Computed values

- Ba2Pt4SnSb3 (space group No. 115): r2SCAN width of the photon-energy range with hyperbolic dispersion 0.00 eV, average interband ε₂ between 800 and 2500 nm 26
- Ca3Pd2Ge7 (space group No. 65): r2SCAN width of the photon-energy range with hyperbolic dispersion 0.00 eV, average interband ε₂ between 800 and 2500 nm 39